Computed values

DFT-PBEsol gives a S<sub>Br</sub> center in AgNaBr<sub>2</sub> (R-3m, no. 166) (substitution level 1/14) a ΔE<sub>sub</sub> of 1.92 eV.

PET-OMat-S (machine-learned potential) predicts that a Sn<sub>Al</sub> center (site 1 of 2) in NbNiAl<sub>2</sub> (I-4m2, no. 119) (substitution level 1/18) has a ΔE<sub>sub</sub> of 0.94 eV.

SCAN predicts that a Sb<sub>S</sub> center in pyrite-type CdS<sub>2</sub> (Pa-3, no. 205) (substitution level 1/16) (remark: doubtful: it includes the strain energy of another functional's geometry) has a ΔE<sub>sub</sub> of 1.55 eV.

optB88-vdW predicts that a Ni<sub>Cu</sub> center in WMoCuAl<sub>5</sub> (P4/mmm, no. 123) (substitution level 1/4) (remark: doubtful: it includes the strain energy of another functional's geometry) has a ΔE<sub>sub</sub> of 0.10 eV.

DFT-PBE predicts that Ni substituting for Cu in Cu (Fm-3m) (1 in 27) has a ΔE<sub>sub</sub> of -0.09 eV.

PET-OMat-S+D3(BJ) (machine-learned potential) predicts that an I<sub>Se</sub> center (site 2 of 3) in WMoSSe<sub>3</sub> (P3m1, no. 156) (substitution level 1/12) has a ΔE<sub>sub</sub> of 1.33 eV.

DFT (LDA) gives a C<sub>N</sub> center (site 1 of 5) in YSc<sub>2</sub>In<sub>2</sub>N<sub>5</sub> (Imm2, no. 44) (substitution level 1/15) a ΔE<sub>sub</sub> of 4.15 eV.

DFT-PBEsol gives a Si<sub>C</sub> center in CaCdC<sub>2</sub>O<sub>6</sub> (R-3, no. 148) (substitution level 1/8) a ΔE<sub>sub</sub> of -1.96 eV.

MACE-MPA-0 (machine-learned potential) predicts that a Ge<sub>P</sub> center in Y<sub>2</sub>PCl<sub>3</sub> (P4/mmm, no. 123) (substitution level 1/4) has a ΔE<sub>sub</sub> of 1.61 eV.

DFT (r2SCAN) predicts that a Pb<sub>Al</sub> center in Ga<sub>3</sub>AlSb<sub>2</sub>As<sub>2</sub> (P-4m2, no. 115) (substitution level 1/4) (remark: doubtful: it includes the strain energy of another functional's geometry) has a ΔE<sub>sub</sub> of 1.54 eV.

SCAN gives a Pb<sub>In</sub> center in InNa<sub>3</sub>O<sub>2</sub> (Pmmm, no. 47) (substitution level 1/4) (remark: doubtful: it includes the strain energy of another functional's geometry) a ΔE<sub>sub</sub> of -0.04 eV.

MACE-MPA-0 (machine-learned potential) gives an In<sub>Ge</sub> center in GeSiCSn (P6<sub>3</sub>mc, no. 186) (substitution level 1/8) a ΔE<sub>sub</sub> of 0.94 eV.